* Cu₆CoGeS₈ (F4̄3m): r2SCAN electronic density of states at the Fermi level N(EF) 0.59 per eV per atom
* Nb₃Mo₂ (I4/mmm): r2SCAN electronic density of states at the Fermi level N(EF) 0.63 per eV per atom